First-principles data

La6Ir2PtNi (space group R3, No. 146), Au_{Pt}, sublattice concentration 1/4 by r²SCAN -> substitutional energy 0.96 eV
AgAl7 (space group Fm-3m, No. 225), Pd_{Ag}, sublattice concentration 1/4 by mBEEF (remark: doubtful: it includes the strain energy of another functional's geometry) -> substitutional energy -1.84 eV
manganese thiophosphate (MnPS3) (space group C2/m, No. 12), Sn_{Mn}, sublattice concentration 1/6 by r2SCAN+rVV10 -> substitutional energy 2.08 eV
2H-niobium(IV) sulfide, Si_{S}, sublattice concentration 1/16 by BEEF-vdW (remark: doubtful: it includes the strain energy of another functional's geometry) -> substitutional energy 2.06 eV